DFT-PBE run on Mg3SnO4 (Cmmm, orthorhombic) finished: lowest optical phonon at the zone centre (negative if imaginary) = 64.52 cm⁻¹
DFT-r2SCAN run on SrAuSi3 (I4mm, tetragonal), +1.5% biaxial strain in the (001) plane finished: lowest optical phonon at the zone centre (negative if imaginary) = 102.3 cm⁻¹
rigid-ion Morse (force field) run on ZrSi2GeO8 (P-1, triclinic) finished: lowest optical phonon at the zone centre (negative if imaginary) = -156.9 cm⁻¹
EAM (force field) run on TiMo (Cmmm), +1% uniaxial strain along [010] (remark: doubtful: it relaxed to a cell whose proportions differ from the given one's by over 8%) finished: lowest optical phonon at the zone centre (negative if imaginary) = 108.4 cm⁻¹
MACE-MPA-0 (machine-learned potential) run on Sc2Hf3C4N (R3m, rhombohedral) finished: lowest optical phonon at the zone centre (negative if imaginary) = 70.78 cm⁻¹
SevenNet-0 (machine-learned potential) run on TaRhCu2 (P4/mmm, tetragonal) finished: lowest optical phonon at the zone centre (negative if imaginary) = 96.75 cm⁻¹
MACE-MPA-0 (machine-learned potential) run on ScInO3 (Cm) finished: lowest optical phonon at the zone centre (negative if imaginary) = 63.88 cm⁻¹
MACE-MPA-0 (machine-learned potential) run on WVGe2Si2 (P4mm, tetragonal) finished: lowest optical phonon at the zone centre (negative if imaginary) = 102.4 cm⁻¹